First-principles data

Within r2SCAN meta-GGA, Zn$_{5}$Au$_{4}$Rh (P4/mmm, tetragonal) is found to have a small-sphere absorption in water over the 400–700 nm range of 21 μm²/μm³ and a small-sphere absorption in water over the 700–1350 nm range of 2.0 μm²/μm³. Within r2SCAN meta-GGA, Ni$_{2}$B (Fddd, orthorhombic) is found to have a small-sphere absorption in water over the 400–700 nm range of 18 μm²/μm³ and a small-sphere absorption in water over the 700–1350 nm range of 4.8 μm²/μm³. Within r2SCAN meta-GGA, ScTi2AlC (P4/mmm) is found to have a small-sphere absorption in water over the 400–700 nm range of 11 μm²/μm³ and a small-sphere absorption in water over the 700–1350 nm range of 3.6 μm²/μm³. Within r2SCAN meta-GGA, ScMg2ZrAg2Au2 (P-4m2) is found to have a small-sphere absorption in water over the 400–700 nm range of 26 μm²/μm³ and a small-sphere absorption in water over the 700–1350 nm range of 7.1 μm²/μm³.